DFT results

[r2SCAN+rVV10] VPt2Sb3 in Pm: net magnetic moment = 0.00 μB per atom
[r2SCAN] FeBeSi2 in I-4m2, no. 119: net magnetic moment = 0.00 μB per atom
[r2SCAN+U] BiWO4 in P2/c: net magnetic moment = 0.00 μB per atom
[r2SCAN+U] Cs2NiFeO4 in C2, no. 5: net magnetic moment = 0.00 μB per atom
[r2SCAN] HfAl3Si in Immm, no. 71: net magnetic moment = 0.00 μB per atom
[r2SCAN] K2LiSb3O9 in P-3, no. 147: net magnetic moment = 0.00 μB per atom
[r2SCAN] BaCaSi in P-62m: net magnetic moment = 0.00 μB per atom
[r2SCAN] TiSiO4 in I41/a, no. 88: net magnetic moment = 0.00 μB per atom
[r2SCAN] SrRu2Te5 in Pmn21 (remark: the magnetic order is undecided): net magnetic moment = 0.09 μB per atom
[r2SCAN+rVV10] Hf2WO7 in P-1, no. 2: net magnetic moment = 0.00 μB per atom
[HSE06+D3] AgSbTe3 in C2/m, no. 12: net magnetic moment = 0.00 μB per atom
[r2SCAN+rVV10] BiCu2InTe4 in I-4, no. 82: net magnetic moment = 0.00 μB per atom